Simulation summary

r2SCAN+rVV10 run on orthorhombic CuRuO4 (Cmmm, #65) finished: ρ = 6.35 g cm⁻³, cohesive energy (E_coh) = 4.61 eV/atom, density of states at the Fermi level = 0.11 per eV per atom
r²SCAN run on TiMoC2 (R-3m) finished: volume per atom = 10 A^3/atom
PBEsol run on triclinic Sc3CrN (P-1, #2) finished: B_0 = 82 GPa
r²SCAN run on rhombohedral Bi3MnFe3ThO12 (R3, #146) finished: ρ = 8.40 g cm⁻³, cohesive energy (E_coh) = 5.08 eV/atom